Computed values

HSE run on rock-salt MnO in Fm-3m finished: computed minimum direct band gap = 3.61 eV, density = 5.43 g/cm³, energy relative to competing phases = 28 meV atom⁻¹; vs experiment: density = 5.365 g/cm³ (rock salt, 298 K, X-ray)
HSE run on NbTaO2I4 in Pmn2_1, No. 31 finished: computed minimum direct band gap = 1.88 eV, bandgap calculated with spin–orbit coupling (SOC) = 1.72 eV, density = 5.63 g/cm³, energy relative to competing phases = 17 meV atom⁻¹